Calculated properties

compound	symmetry	theory	result
La₃NiPt₂Zn₃	P-62m	r2SCAN	bare intraband plasma frequency ħω_p 3.67 eV; minimum principal-axis bare plasma energy ħω_p,min 3.13 eV; lowest-energy plasmon 12.81 eV; −ε1/ε2 at 633 nm 0.35; percentage of solar radiation absorbed by an opaque slab 39 %; daylight transmittance of a 10 nm film 30 %
K₆SrI₈	Fm-3m	HSE06	theoretical energy gap 5.13 eV